Calculated properties

Mo₂RhAl (space group #47)
functional: HSE06
remark: doubtful: it includes the strain energy of another functional's geometry
E_f: -0.3 eV atom⁻¹

Li₄HF₃ (space group #221), +0.75% shear strain between [110] and [001]
functional: r2SCAN+D4
lowest optical phonon frequency at Γ (imaginary shown as negative): 247.6 cm-1
⟨ε_∞⟩: 2.228
directionally averaged long-wavelength refractive index: 1.493

BaSr₃Ag₄Se₆ (space group #8)
functional: HSE06
calculated band-gap energy: 1.8 eV

CaAgCu (space group #129)
functional: r2SCAN+rVV10
remark: doubtful: it includes the strain energy of another functional's geometry
E_f: -0.1 eV atom⁻¹